Crystal	Space group	System	Theory	Remark	Result
diamond cubic Si	Fd-3m	Al on Si's site, in its lowest form at each charge	DD-r²SCAN	-	diagonal component of the isotropic elastic dipole tensor, P11 = P22 = P33 (charge state -1, EF at VBM, positive for lattice expansion) 3.3 eV
fluorite-type nickel disilicide	-	Ge_Si	r2SCAN	not checked against measurements	principal value of the isotropic elastic dipole tensor, P (positive = expansive) 3.5 eV
B2 ruthenium aluminide	Pm-3m	In_Ru	PBEsol	not checked against measurements	principal value of the isotropic elastic dipole tensor, P (positive = expansive) 10.5 eV
rock-salt TiN	Fm-3m	Sc on Ti's site	RPBE	not checked against measurements	principal value of the isotropic elastic dipole tensor, P (positive = expansive) 5.4 eV
diamond-cubic germanium	Fd-3m	Cr_i, in the lowest form on its migration path	r2SCAN	this method missed its lab check	diagonal component of the isotropic elastic dipole tensor, P11 = P22 = P33 (charge state +1, EF at VBM, positive for lattice expansion) 6.1 eV
B2 nickel monoaluminide	-	Sc_Ni	PBEsol	not checked against measurements	principal value of the isotropic elastic dipole tensor, P (positive = expansive) 14.7 eV
periclase (magnesium oxide)	-	P_O, in its lowest form at each charge	r2SCAN	not checked against measurements	diagonal component of the isotropic elastic dipole tensor, P11 = P22 = P33 (charge state -1, EF at VBM, positive for lattice expansion) 25.8 eV
carbon (C)	Fd-3m	N_C, in its lowest form at each charge	HSE06	-	diagonal component of the isotropic elastic dipole tensor, P11 = P22 = P33 (charge state +1, EF at VBM, positive for lattice expansion) -1.0 eV
zinc-blende SiGe	F-43m	interstitial Cu, an ordered alloy, in its lowest form at each charge	r2SCAN	not checked against measurements	diagonal component of the isotropic elastic dipole tensor, P11 = P22 = P33 (charge state +1, EF at VBM, positive for lattice expansion) 3.9 eV
zinc-blende gallium arsenide	F-43m	Vac_As, in its lowest form at each charge	HSE06	-	diagonal component of the isotropic elastic dipole tensor, P11 = P22 = P33 (charge state +3, EF at VBM, positive for lattice expansion) 11.9 eV
fluorite-type cobalt disilicide	Fm-3m	Li_Co	r2SCAN	not checked against measurements	principal value of the isotropic elastic dipole tensor, P (positive = expansive) 4.9 eV
Mo	Im-3m	Zn on Mo's site	r2SCAN	the same calculation in PBEsol missed its lab check	principal value of the isotropic elastic dipole tensor, P (positive = expansive) -3.0 eV
Au	Fm-3m	Ti on Au's site	r2SCAN	the same calculation in PBEsol missed its lab check	principal value of the isotropic elastic dipole tensor, P (positive = expansive) -1.1 eV
Cu	Fm-3m	Ge on Cu's site	RPBE	the same calculation in PBEsol missed its lab check	principal value of the isotropic elastic dipole tensor, P (positive = expansive) 2.9 eV
cubic boron nitride	-	Cr_B, in its lowest form at each charge	r2SCAN	not checked against measurements	diagonal component of the isotropic elastic dipole tensor, P11 = P22 = P33 (charge state +1, EF at VBM, positive for lattice expansion) 23.0 eV
fcc silver	-	S_Ag	r2SCAN	the same calculation in PBEsol missed its lab check	principal value of the isotropic elastic dipole tensor, P (positive = expansive) 0.8 eV
zinc-blende indium phosphide	-	Si_i, in the lowest form on its migration path	PBEsol	a rival form or path lies close; the same calculation in r2SCAN missed its lab check	diagonal component of the isotropic elastic dipole tensor, P11 = P22 = P33 (charge state +2, EF at VBM, positive for lattice expansion) 9.0 eV
fcc aluminum	-	Nb_Al	RPBE	the same calculation in PBEsol missed its lab check	principal value of the isotropic elastic dipole tensor, P (positive = expansive) 0.2 eV